Computed values

Formula  Space group  Case  Theory  Result
C5H14ClN3  P21/c  at 2 GPa  HSE06+D3  theoretical band gap 5.86 eV
Ga4Rh2Zr3  P-6  -  hybrid DFT (HSE06)  density of states within about 0.2 eV of the Fermi level 0.238 states/eV per atom
Ni2CuSn  Fm-3m  -  HSEsol  density of states within about 0.2 eV of the Fermi level 0.357 states/eV per atom; mean Fermi velocity 9.302 10⁵ m/s
CaLaAgS2Se  Cmcm  -  MACE-MPA-0 (machine-learned potential)  bulk modulus 41 GPa
ZrYBa2O6  C2/m  +0.75% biaxial strain in the (010) plane  MACE-MPA-0 (machine-learned potential)  energy relative to the unstrained cell 1.059 meV/atom; mean in-plane stress, positive in tension 1.361 GPa
Sr2NiO3Br  P4/nmm  -  DFT (r2SCAN)  theoretical band gap 0.00 eV
WSi4C5  R3m  -  DFT (r2SCAN)  energy of formation -0.11 eV/atom
SnTl2I6  Fm-3m  -  mBJ  mean electron mass 0.21 m_e